{"formula": "zinc-blende SiSn", "case": "+0.75% equibiaxial strain in (111)", "xc": "PET-OMat-S (machine-learned potential)", "remark": "without LO-TO splitting", "highest zone-center phonon frequency [cm-1]": 334}